First-principles data

Within GGA-PBEsol, MnV₅B₈ (C2) ((100)-plane biaxial strain: -0.5%) is found to have a lattice constant a of 4.196 Å, a lattice constant b of 13.00 Å, a lattice constant c of 4.170 Å, a density of 5.782 g/cm³, a mean distance to the nearest neighbour of 1.931 Å and a shortest distance from B to its first shell of neighbours of 1.720 Å. D022 VNi₃ was studied in r²SCAN, where its lattice constant a equals 3.492 Å, its lattice constant c equals 7.137 Å, its density equals 8.662 g/cm³ and its mean distance to the nearest neighbour equals 2.469 Å. In the lab, it shows a = 3.54, c = 7.22 Å (D0_22).